Simulation summary

formula	system	method	remark	energy as two hydroxyls less that as the whole molecule [eV]
H2O/2OH defect from one additional water molecule in reduced-density a-InGaZnO$_4$ (5.53 g/cm³)	at a site beside a void where it rests at charge 0 as two hydroxyls, with O bonded to Zn at 1.92 Å, In at 2.13 Å, and O bonded to Zn at 1.89 Å, Zn at 1.93 Å	HSE	a learned potential made the glass; not checked against measurements, and a related check on crystals missed; one site in one model	-0.29